First-principles data

At the ωB97M-V/SMD//B3LYP-D4 level, the intermediate in the aqueous cleavage of the Ga-O bond of GaCl2(H2O)-OGa(OH)2(H2O) (a cluster model of Ga2O3) by H2O2 (keeping its O-O bond) (3 further explicit waters, etchant at 1 mol/L, a path on which the metal first binds the new group; at this point: with the bond whole and a new group other than water on the metal) shows a Ga-O Wiberg bond order (bond to the leaving group) of 0.51, an intrinsic atomic orbital charge on the central Ga of 1.06 e and an intrinsic atomic orbital charge on the leaving O of -0.83 e.